orthorhombic Ba2Pt3 (110) [Cmce] (4.9 Å film) was studied in AM05, where its calculated minimum direct band gap equals 0.346 eV.
monoclinic LiSe2TlZn (010) [C2/m] (6.2 Å film) was studied in HSE12+SOC, where its calculated minimum direct band gap equals 2.765 eV.